When La₂ScRh₃As₄ (P-4m2, No. 115) is calculated with r²SCAN, the La 5d PDOS at EF (states/eV/La atom) is 0.33, the La 4f PDOS at EF (states/eV/La atom) is 0.089, the Sc 3d PDOS at EF (states/eV/Sc atom) is 0.62, the Rh 4d PDOS at EF (states/eV/Rh atom) is 0.50, the As 4s PDOS at EF (states/eV/As atom) is 0.030 and the As 4p PDOS at EF (states/eV/As atom) is 0.23.
When Cu9S8 (Fm-3m) is calculated with r²SCAN, the Cu 3d PDOS at EF (states/eV/Cu atom) is 0.74 and the S 3p PDOS at EF (states/eV/S atom) is 1.16.
We ran r²SCAN on half-Heusler VCoSb and found that its V 3d PDOS at EF (states/eV/V atom) is 1.73, its Co 3d PDOS at EF (states/eV/Co atom) is 1.01, its Sb 5s PDOS at EF (states/eV/Sb atom) is 0.012 and its Sb 5p PDOS at EF (states/eV/Sb atom) is 0.097.
When La₁₁Pt₄In₉ (Cmmm, No. 65) is calculated with r²SCAN, the La 5d PDOS at EF (states/eV/La atom) is 0.77, the La 4f PDOS at EF (states/eV/La atom) is 0.090, the Pt 5d PDOS at EF (states/eV/Pt atom) is 0.13, the In 5s PDOS at EF (states/eV/In atom) is 0.029 and the In 5p PDOS at EF (states/eV/In atom) is 0.37.
We ran r²SCAN on tetragonal tungsten bronze Ba₃Ta₅O₁₅ and found that its Ba 5d PDOS at EF (states/eV/Ba atom) is 0.015, its Ta 5d PDOS at EF (states/eV/Ta atom) is 0.43 and its O 2p PDOS at EF (states/eV/O atom) is 0.013.
When Ce₃Au₂Sb₃ (P6₃/mmc, No. 194) is calculated with r2SCAN+rVV10, the Ce 5d PDOS at EF (states/eV/Ce atom) is 0.061, the Ce 4f PDOS at EF (states/eV/Ce atom) is 0.66, the Au 5d PDOS at EF (states/eV/Au atom) is 0.012, the Sb 5s PDOS at EF (states/eV/Sb atom) is 0.003 and the Sb 5p PDOS at EF (states/eV/Sb atom) is 0.017.
We ran r²SCAN on Nd₂AuP₂O (C2/m, No. 12) and found that its Nd 5d PDOS at EF (states/eV/Nd atom) is 0.093, its Au 5d PDOS at EF (states/eV/Au atom) is 0.026, its P 3p PDOS at EF (states/eV/P atom) is 0.056 and its O 2p PDOS at EF (states/eV/O atom) is 0.007.
When Mg₃Ni₄Al (P4/mmm, No. 123) is calculated with r²SCAN, the Ni 3d PDOS at EF (states/eV/Ni atom) is 0.43 and the Al 3p PDOS at EF (states/eV/Al atom) is 0.30.
We ran r²SCAN on TiCoPtCu (Pmmm, No. 47) and found that its Ti 3d PDOS at EF (states/eV/Ti atom) is 0.47, its Co 3d PDOS at EF (states/eV/Co atom) is 0.24, its Pt 5d PDOS at EF (states/eV/Pt atom) is 0.065 and its Cu 3d PDOS at EF (states/eV/Cu atom) is 0.082.
When Zr₃Cu₄ (I4/mmm, No. 139) is calculated with r²SCAN, the Zr 4d PDOS at EF (states/eV/Zr atom) is 0.58 and the Cu 3d PDOS at EF (states/eV/Cu atom) is 0.049.
When V₅W₂Al (I4/mmm, No. 139) is calculated with r²SCAN, the V 3d PDOS at EF (states/eV/V atom) is 0.78, the W 5d PDOS at EF (states/eV/W atom) is 0.38 and the Al 3p PDOS at EF (states/eV/Al atom) is 0.054.
When Hf₅Ru₄In (P4/mmm, No. 123) is calculated with r²SCAN, the Hf 5d PDOS at EF (states/eV/Hf atom) is 0.38, the Ru 4d PDOS at EF (states/eV/Ru atom) is 0.18, the In 5s PDOS at EF (states/eV/In atom) is 0.012 and the In 5p PDOS at EF (states/eV/In atom) is 0.26.